Simulation summary

According to PBEsol, Mg-V co-doped wurtzite AlN with 4.17% Mg and 2.08% V on the cation sites (fully relaxed, single Al45Mg2VN48 SQS, single domain) (remark: the same calculation in r2SCAN+rVV10 missed its lab check) has a piezoelectric coefficient d33 of 6.8 pm/V, a piezoelectric coefficient d31 of -2.7 pm/V, a piezoelectric coefficient d15 of -3.0 pm/V and a d33,f piezo coefficient of a clamped thin film (c-axis direction) of 4.98 pm/V.
According to HSE06, ZrO2 (polar orthorhombic Pca2₁) doped with Nd on 6.25% of the cation sublattice and charge-balanced by vacancies on 1.56% of O sites (cell and ions relaxed to zero stress, single Zr30Nd2O63 SQS cell, single-domain state, 1 along the long axis, 3 along P measured from the fluorite phase) (remark: not checked against measurements) has a piezoelectric coefficient d33 of -1.8 pm/V, a piezoelectric coefficient d31 of -4.2 pm/V, a piezoelectric coefficient d32 of -2.8 pm/V, a piezoelectric coefficient d15 of -5.0 pm/V, a piezoelectric coefficient d24 of 7.3 pm/V and a d33,f piezo coefficient of a clamped thin film (c-axis direction) of -3.82 pm/V.
At the r2SCAN+rVV10 level, Be-Si co-doped wurtzite GaN with 25% Be and 25% Si on the cation sites (fully relaxed, single Ga24Be12Si12N48 SQS, single domain) (remark: this method missed its lab check) shows a piezoelectric coefficient d33 of 1.6 pm/V, a piezoelectric coefficient d31 of -0.8 pm/V, a piezoelectric coefficient d15 of -1.3 pm/V and a d33,f piezo coefficient of a clamped thin film (c-axis direction) of 1.26 pm/V.
According to HSE06, cation-codoped polar orthorhombic Hf0.5Zr0.5O2 containing Ga (6.25% of cation sites) and Ta (6.25% of cation sites) (cell and ions relaxed to zero stress, single Hf14Zr14Ga2Ta2O64 SQS cell, single-domain state, 1 along the long axis, 3 along P measured from the fluorite phase) (remark: not checked against measurements) has a piezoelectric coefficient d33 of -1.9 pm/V, a piezoelectric coefficient d31 of -8.4 pm/V, a piezoelectric coefficient d32 of -1.7 pm/V, a piezoelectric coefficient d15 of -7.1 pm/V, a piezoelectric coefficient d24 of 8.1 pm/V and a d33,f piezo coefficient of a clamped thin film (c-axis direction) of -4.13 pm/V.
At the PBEsol level, wurtzite AlN with Lu on 50% of the cation sites (stress-free, one quasi-random Al24Lu24N48 cell, single domain) (remark: the same calculation in r2SCAN+rVV10 missed its lab check) shows a piezoelectric coefficient d33 of 49.7 pm/V, a piezoelectric coefficient d31 of -19.0 pm/V, a piezoelectric coefficient d15 of -2.2 pm/V and a d33,f piezo coefficient of a clamped thin film (c-axis direction) of 18.49 pm/V.
At the PBEsol level, wurtzite GaN with Zn on 25% of the cation sites and Si on 25% of the cation sites (stress-free, one quasi-random Ga24Zn12Si12N48 cell, single domain) (remark: the same calculation in r2SCAN+rVV10 missed its lab check) shows a piezoelectric coefficient d33 of 2.8 pm/V, a piezoelectric coefficient d31 of -1.5 pm/V, a piezoelectric coefficient d15 of -3.1 pm/V and a d33,f piezo coefficient of a clamped thin film (c-axis direction) of 2.06 pm/V.
According to r²SCAN, Sr-Ti co-doped wurtzite GaN with 8.33% Sr and 8.33% Ti on the cation sites (fully relaxed, single Ga40Sr4Ti4N48 SQS, single domain) (remark: the same calculation in r2SCAN+rVV10 missed its lab check) has a piezoelectric coefficient d33 of 3.6 pm/V, a piezoelectric coefficient d31 of -1.6 pm/V, a piezoelectric coefficient d15 of -3.7 pm/V and a d33,f piezo coefficient of a clamped thin film (c-axis direction) of 2.57 pm/V.
According to HSE06, cation-codoped polar orthorhombic ZrO2 containing Al (6.25% of cation sites) and Ta (6.25% of cation sites) (cell and ions relaxed to zero stress, single Zr28Al2Ta2O64 SQS cell, single-domain state, 1 along the long axis, 3 along P measured from the fluorite phase) (remark: not checked against measurements) has a piezoelectric coefficient d33 of -2.5 pm/V, a piezoelectric coefficient d31 of -11.5 pm/V, a piezoelectric coefficient d32 of -2.1 pm/V, a piezoelectric coefficient d15 of -10.5 pm/V, a piezoelectric coefficient d24 of 9.0 pm/V and a d33,f piezo coefficient of a clamped thin film (c-axis direction) of -5.04 pm/V.